First-principles data

Ti4InGeN2 [P-6m2] was studied in PET-OMAD-S (machine-learned potential), where its lowest q = 0 optical phonon frequency ν_opt (minus sign if imaginary) equals 73.30 cm⁻¹.
Mg4RhCu [I422] was studied in DFT (PBEsol), where its lowest q = 0 optical phonon frequency ν_opt (minus sign if imaginary) equals 106.0 cm⁻¹.
Within DFT (PBEsol), HfTa2Nb2C5 [C2/m] is found to have a lowest q = 0 optical phonon frequency ν_opt (minus sign if imaginary) of 140.8 cm⁻¹.
Within DFT (PBEsol), LaAg3Sb2 [P-3m1] is found to have a lowest q = 0 optical phonon frequency ν_opt (minus sign if imaginary) of 62.25 cm⁻¹.
Within MACE-MPA-0 (machine-learned potential), CaScSe2 [P4/mmm] is found to have a lowest q = 0 optical phonon frequency ν_opt (minus sign if imaginary) of 84.62 cm⁻¹.
Within DFT (r2SCAN), Fe2CoPt [I-4m2] is found to have a lowest q = 0 optical phonon frequency ν_opt (minus sign if imaginary) of 113.7 cm⁻¹.
Ti3WCo2 [P4/mmm] was studied in EAM (force field), where its lowest q = 0 optical phonon frequency ν_opt (minus sign if imaginary) equals 104.2 cm⁻¹.
Within SevenNet-l3i5 (machine-learned potential), ZrTiMo2C4 [C2/m] is found to have a lowest q = 0 optical phonon frequency ν_opt (minus sign if imaginary) of 97.19 cm⁻¹.
Within PET-OMAD-S (machine-learned potential), RhAuSn2 [P-3m1] is found to have a lowest q = 0 optical phonon frequency ν_opt (minus sign if imaginary) of 85.61 cm⁻¹.
Within CHGNet 0.3.0+D3(BJ) (machine-learned potential), Rb2VF2Cl4 [C2/m] is found to have a lowest q = 0 optical phonon frequency ν_opt (minus sign if imaginary) of 33.30 cm⁻¹.
Within DFT (PBEsol), BaGeP2 [I-42d] is found to have a lowest q = 0 optical phonon frequency ν_opt (minus sign if imaginary) of 68.90 cm⁻¹.
Within PET-OMAD-S (machine-learned potential), Sc3Ru2Ir [P4/mmm] is found to have a lowest q = 0 optical phonon frequency ν_opt (minus sign if imaginary) of 82.32 cm⁻¹.
Within DFT (PBEsol), Ba2SrAu6 [P6/mmm] is found to have a lowest q = 0 optical phonon frequency ν_opt (minus sign if imaginary) of 27.88 cm⁻¹.
Within DFT (PBEsol), Y3Ni2CuAl3 [P-62m] is found to have a lowest q = 0 optical phonon frequency ν_opt (minus sign if imaginary) of 120.7 cm⁻¹.
PtAuAg2 [Pmm2] was studied in MACE-MPA-0 (machine-learned potential), where its lowest q = 0 optical phonon frequency ν_opt (minus sign if imaginary) equals 62.75 cm⁻¹.
Within SevenNet-l3i5+D3(BJ) (machine-learned potential), MgS2C2O6F6 [R-3] is found to have a lowest q = 0 optical phonon frequency ν_opt (minus sign if imaginary) of 46.05 cm⁻¹.